## amorphous SiO2, interstitial Pt, mean over sites
r²SCAN results
remark: the same calculation in HSE06 failed its lab check; a learned potential made the glass
transition level above valence band (+2/+1): 0.42 eV
transition level above valence band (+1/0): 1.99 eV
transition level above valence band (0/-1): 4.98 eV

## non-crystalline Sb3S2
r2SCAN with HSE06's shift results
remark: a learned potential made the glass; this method failed a lab check: Tauc gap, between like materials
calculated Tauc gap: 0.645 eV

## amorphous copper-yttrium-titanium (64 at.% Cu, 23 at.% Y and 13 at.% Ti)
r²SCAN results
remark: a learned potential made the glass
density: 6.69 g/cm³

## non-crystalline indium-germanium-selenium (13 at.% In, 25 at.% Ge and 62 at.% Se)
r2SCAN+rVV10 results
remark: a learned potential made the glass
electronic dielectric constant: 7.56
static dielectric constant: 15.5

## amorphous Hf48Ti22Al15La15 oxide
r²SCAN results
remark: a learned potential made the glass
static dielectric constant: 19.514

## non-crystalline Al36.7Hf2.8O60.6
r2SCAN+rVV10 results
remark: a learned potential made the glass
Cahill-Pohl minimum thermal conductivity at 300 K: 1.4 W/(m K)
Cahill-Pohl minimum thermal conductivity at high temperature: 1.8 W/(m K)
longitudinal speed of sound: 7.34 km/s
transverse speed of sound: 4.04 km/s

## non-crystalline Sn17.6In6.3Si6.3Ga4.9O64.8
r2SCAN+rVV10 results
remark: a learned potential made the glass
mean Born charge (Ga): 3.03 e
mean Born charge (In): 3.42 e
mean Born charge (O): -1.99 e
mean Born charge (Si): 3.37 e
mean Born charge (Sn): 4.01 e

## non-crystalline Si2N2O, Fe_Si
HSE results
remark: this method missed its lab check in oxides; a learned potential made the glass; only 2 of 6 sites gave a value
standard deviation over sites of the vertical level above valence band (charge +1 to 0): 0.04 eV